{"compound": "Ti2AlN", "space_group": "P6_3/mmc", "system": "Rh(i)", "method": "optB86b-vdW on r2SCAN geometries", "remark": "not checked against measurements", "dissolution energy of Rh, referenced to bulk Rh [eV]": 0.80}